Si3C5 in P-43m by PET-OMAD-S (machine-learned potential) -> Vickers hardness (empirical estimate) 34.75 GPa, longitudinal speed of sound in a polycrystal 12.82 km/s, transverse speed of sound in a polycrystal 8.373 km/s, elastic Debye temperature 1307 K
RhPd2Ni in Pmm2, No. 25, on the lattice of CoPd2Ni by optB88-vdW -> density of states within about 0.2 eV of the Fermi level 1.698 states/eV per atom, mean Fermi velocity 2.287 10⁵ m/s, spin polarisation near the Fermi level -8.30 %, largest spin moment on one atom 0.542 μB